Calculated properties

## 4H-SiC (P63mc), Sr on C's site, on the 2a site with 4 Si neighbours at a mean 1.89 Å
DD-RSH-CAM results
distance from the Sr atom to its nearest neighbour, Si (charge +5): 2.60 Å
displacement of the Sr atom from the lattice site (charge +5): 0.39 Å
distance from the Sr atom to its nearest neighbour, Si (charge +4): 2.54 Å
displacement of the Sr atom from the lattice site (charge +4): 0.91 Å
distance from the Sr atom to its nearest neighbour, Si (charge +3): 2.54 Å
displacement of the Sr atom from the lattice site (charge +3): 0.92 Å